{"compound": "Hf0.5Zr0.5O2:(Mg,Ta) in the polar Pca2₁ phase, on 6.25% and 12.5% of cation sites respectively", "system": "relaxed lattice parameters and positions (zero stress), one Hf13Zr13Ta4Mg2O64 SQS, no configurational averaging", "method": "DFT-PBEsol", "remark": "not checked against measurements", "Hill bulk modulus, B_H [GPa]": 199, "G_VRH [GPa]": 102}
{"compound": "bare α-quartz SiO2(0001), closed by siloxane bridges", "system": "etch step (*O)3SiF + HF(g) → (*O)2SiF2 + *OH (HF breaking the Si-O back bond; once the site has reacted with 1 HF), 1.44 nm² cell", "method": "r²SCAN+rVV10", "change in surface-normal dipole per cell at the TS vs. the pre-reaction surface (outward positive) [e Å]": 0.04, "outward dipole moment of the cell with the products adsorbed, relative to the unreacted surface [e Å]": 0.04}
{"compound": "Co substituting for Al at the Σ5 (310)[001] symmetric tilt grain boundary in θ-CuAl2", "system": "1.1 solute atoms/nm²", "method": "PBEsol + Landauer transport", "remark": "the same calculation in r2SCAN missed its lab check on pure metals' clean boundaries; may include another fault beside the boundary; may not be converged", "ΔRA relative to the clean boundary [fΩ m²]": 0.134, "RA [fΩ m²]": 0.581, "R̄ [%]": 35.7, "Landauer conductance per unit area [×10¹⁵ S/m²]": 0.6148}
{"compound": "cubic Y2O3", "space_group": "Ia-3", "system": "interstitial O next to interstitial O, charge +1, spin 1/2, about C1 symmetry, nucleus: O with 1 O at 1.32 Å and 2 Y at 2.30 to 2.32 Å, part of the defect and with the most spin", "method": "r²SCAN on HSE06 geometries", "¹⁷O quadrupole coupling constant [MHz]": 14.4, "integrated spin magnetization in the atom's Voronoi volume [electrons]": 0.497}
{"compound": "amorphous gallium-zinc oxide (5:1 Ga:Zn)", "system": "O atom (bonded to 2 Ga and 1 Zn; 3.39 Å from the defect) at interstitial H (charge -1; as H on metal; nearest metals Ga at 1.6 Å, Zn at 1.9 Å, Ga at 3.0 Å, Ga at 3.2 Å and Ga at 3.2 Å)", "method": "HSE06 on r²SCAN geometries", "remark": "such values missed their lab check; a learned potential made the glass; usually not the lowest form at this charge", "¹⁷O quadrupole coupling C_Q (eQV_zz/h) [MHz]": 6.09}
{"compound": "second intermediate in the aqueous oxidation of the Ge-Si bond of Ge(OH)3-SiH3 (a cluster model of SiGe) by peracetic acid with HF", "system": "3 further explicit waters, etchant at 1 mol/L, its parts already together, multistep oxidation; at this point: with the bond whole", "method": "B3LYP-D4/C-PCM", "Ge–Si(leaving group) distance [angstrom]": 2.441}
{"compound": "layered hexagonal (held flat) GaN with Mg on 16.7% of the cation sites and Zr on 16.7% of the cation sites", "system": "clamped to the wurtzite phase's (0001) plane at 0% biaxial strain, one quasi-random Ga32Mg8Zr8N48 cell", "method": "DFT-r2SCAN", "remark": "not checked against measurements", "energy difference from the wurtzite film, E − E_film(wurtzite) [meV per formula unit]": 335.4}
{"compound": "α-quartz GeO2", "space_group": "P3121", "system": "Y_Ge-P_Ge, charge 0, C1 symmetry, local vibrational mode: the 5th highest of 9, in a phonon gap", "method": "DFT-r2SCAN", "fractional contribution of the defect's phosphorus atom to the kinetic energy of the mode": 0.31, "KE(O)/KE(mode) for O at 1.56 Å from defect P (higher ratio of 2 such atoms)": 0.27, "fractional contribution to the kinetic energy of the mode from one oxygen atom located 1.54 Å from the defect phosphorus": 0.16, "fractional contribution to the kinetic energy of the mode from one oxygen atom located 1.49 Å from the defect phosphorus": 0.11, "kinetic energy fraction of the mode localized on a Ge atom near the defect": 0.05, "mode kinetic energy fraction on O at 1.56 Å from the defect P atom (lower value of 2 such neighbors)": 0.03}
{"compound": "cleavage of the B–O bond by H3PO4 in water for the B(OH)2-OB(OH)2 cluster model of B2O3", "system": "explicit solvation by 3 further H2O, 1 mol dm⁻³ etchant, by an associative mechanism", "method": "r²SCAN-D4/SMD//B3LYP-D4", "remark": "this method missed its lab check", "G(first intermediate, adduct) − G(separated reactants) at 25 °C [kJ mol⁻¹]": 25.1}
{"compound": "*Hf(NH3)F4 → *Hf(NH2)F4 + *H on the Hf/N-terminated HfN(100) facet", "method": "r²SCAN+rVV10//rev-vdW-DF2", "remark": "this method puts whole depositions too far uphill", "ΔE_rxn (species adsorbed separately) [eV]": -1.72}
{"compound": "ZnS", "space_group": "F-43m", "system": "P on S's site at the intrinsic stacking fault on (111), charge -1", "method": "HSE06 on r²SCAN geometries", "remark": "not checked against measurements", "dopant segregation energy at the site closest to the fault plane, taken from the side of the polar fault with the lower dopant energy, negative values meaning segregation is favored [eV]": 0.024, "minimum segregation energy over sites near the planar fault, for the side of the polar fault on which the defect has the lower energy, negative if bound to the fault [eV]": 0.000}
{"compound": "Mg/Sb co-substituted anatase TiO2 with 1 Mg and 2 Sb on the Ti sublattice per 16 f.u.", "system": "relaxed to zero stress, lowest-energy configuration sampled, SG C2", "method": "DD-PBE0 on r²SCAN+rVV10 geometries", "remark": "not checked against measurements", "calculated band-gap energy [eV]": 3.91}